Within r²SCAN+rVV10, the (100) surface of Cs3AgF4 (Immm) (4.0 Å film) is found to have an electron affinity of 0.6 eV.
cubic Hf6InGaN (No. 216) was studied in PET-OMat-S (machine-learned potential), where its transverse speed of sound in a polycrystal equals 1.825 km/s and its elastic Debye temperature equals 228.8 K.
Within HSE06, P substituting for Te in Rb2ZnTe2 (Ibam) (1 in 12) is found to have a lattice constant a of 7.582 Å, a lattice constant b of 14.62 Å, a lattice constant c of 7.041 Å, a mean distance from the doped site to its 2 nearest neighbours of 2.412 Å and a change in volume per atom of -1.284 %.
Within r²SCAN+D3(BJ), the (001) surface plane of orthorhombic BaSnS3 (No. 62) (14.5 Å thick film) is found to have an electron affinity of 3.6 eV.
The (100) surface plane of tetragonal InSnBi (No. 107) (5.4 Å thick film) was studied in r2SCAN, where its surface energy equals 0.2 J/m².
Neutral V_As (next to 2 Ga and 2 In) in tetragonal In2GaAl2As5 (No. 119) (50-atom supercell) was studied in HISS, where its calculated widest gap near the Fermi level equals 1.167 eV, its calculated gap between filled and empty levels equals 0.000 eV, its net spin moment of the cell equals 1 μB and its largest spin moment on one atom equals 0.110 μB.
Within PBEsol, HfVPd3Te10 (P1) is found to have a lattice constant a of 3.814 Å, a lattice constant b of 7.038 Å and a lattice constant c of 14.50 Å.
Within r2SCAN, S_Te (site 1 of 3) in a sheet of WMoSeTe3 (1 out of 18) is found to have a lattice constant a of 3.479 Å, a lattice constant b of 6.022 Å, a height between the outermost atoms of 3.833 Å, a mean distance from the doped site to its 3 nearest neighbours of 2.403 Å and a change in area per atom of -1.070 %.